Calculated properties

| Crystal | Space group | Case | Method | Remark | Result |
|---|---|---|---|---|---|
| B2 AuZn | Pm-3m | - | MACE-MPA-0 (machine-learned potential) | without LO-TO splitting | highest optical phonon frequency at Γ 125 1/cm |
| Eu$_3$PBi | P-6m2 | - | WC | - | electronic density of states near the Fermi level (within about 0.2 eV) 1.280 states/eV per atom; electron spin polarization in an energy window around E$_F$ 97.52 %; largest on-site spin moment 6.800 μB |
| NaCuO | I4/mmm | (001) plane strained biaxially by -3.6%, remaining dimensions unchanged | DFT (PBE) | - | total energy per atom referenced to zero strain 20.49 meV atom⁻¹ |
| lithium manganese(III) oxide | R3m | - | DFT (PBE) | not the ground state | magnetic moment per atom 1.00 μ_B/atom |
| ordered PtNiGe$_{0.5}$Si$_{1.5}$ | Pm | biaxially strained by -1.6% in the (001) plane | revPBE | - | electronic density of states near the Fermi level (within about 0.2 eV) 0.362 states/eV per atom |
| La$_2$CoNi$_7$Zn$_2$ | P-6m2 | - | DFT (r2SCAN) | - | theoretical band gap 0.00 eV |
| TiTaSi$_4$ | F222 | - | PET-OMat-S (machine-learned potential) | - | E$_f$ -0.52 eV/atom |
| ordered Ge$_{0.75}$Si$_{0.25}$O$_2$ | C2/m | uniaxial strain ∥ [001]: +2%, transverse dimensions constant | DFT (PBE) | - | CBM effective mass 0.25 m_0 |
| MoAsI | Pnma | at 2 GPa | PBE+D3(BJ) | - | distance from Mo to its farthest first-shell neighbor 2.923 Å; volume change -3.282 % |
| calcium chromate | I4$_1$/amd | biaxially strained by +0.75% in the (001) plane | DFT (PBE) | - | total energy per atom referenced to zero strain 0.367 meV atom⁻¹; average of the two in-plane principal stresses (tension taken as positive) 0.842 GPa |
| h-boron nitride | - | (0001) plane strained biaxially by +2.4%, remaining dimensions unchanged | rev-vdW-DF2 | - | total energy per atom referenced to zero strain 32.28 meV atom⁻¹; average of the two in-plane principal stresses (tension taken as positive) 23.14 GPa |
| ordered Sc$_{0.25}$In$_{0.5}$Ga$_{0.25}$N | P3m1 | under 7.5 GPa pressure | rSCAN | - | theoretical minimum direct band gap 1.340 eV |
| In$_6$GaTe$_6$Se | R3m | - | PET-MAD-S 1.6 (machine-learned potential) | without LO-TO splitting | highest optical phonon frequency at Γ 128 1/cm |
| VCo$_2$Si$_6$ | P-3m1 | - | MACE-MPA-0 (machine-learned potential) | without LO-TO splitting | highest optical phonon frequency at Γ 370 1/cm |
| Pb$_2$HfSnO$_6$ | C2/m | - | DFT (LDA) | - | mean atomic volume 13.2 Å³/atom |
| TlBiMo$_2$O$_6$ | Pmm2 | biaxially strained by -1.5% in the (100) plane | r²SCAN+rVV10 | - | mean atomic volume 12.8 Å³/atom |